the gas-phase reaction GeCl3(dmae) → GeCl3 + dmae (dmae: 2-dimethylaminoethoxo) was studied in a collision-limit estimate on ωB97M-V//PBE0-D3(BJ) (remark: not checked against measurements), where its log10 of the upper-bound first-order rate constant (s⁻¹) in the high-pressure limit at 200 °C equals -19.2, its log10 of the upper-bound first-order rate constant (s⁻¹) in the high-pressure limit at 300 °C equals -12.2 and its log10 of the upper-bound first-order rate constant (s⁻¹) in the high-pressure limit at 400 °C equals -7.2.